Computed values

crystal & system & method & remark & result \\
\hline
gas-phase dissociative ionization e⁻ + SnCl2(NEtMe) → SnCl2⁺ + NEtMe + 2 e⁻ & - & PBE0-D3(BJ)//ωB97X-D3(BJ) & not checked against measurements & minimum energy thermochemically required for the reaction at 0 K 10.89 eV \\
α-cristobalite SiO2(101) with 4.9 single silanols per nm² & band of the bend of CH bonded to two C and Hf (mixed with the rock of CH3 bonded to N; the 2nd highest in wavenumber of 5 such; 2 modes per cell) at the reacting site before the step O-Hf(C5H5)(NMe2)2* → O-HfH(C5H5)(NMe2)* + MeN=CH2 (earlier: HfCp(NMe2)3 binds at O-H and loses NMe2 as HNMe2), 1.6 nm² cell & r2SCAN+rVV10 & such values missed their lab check in r2SCAN+rVV10 & intensity-weighted average harmonic wavenumber 1090 cm⁻¹ \\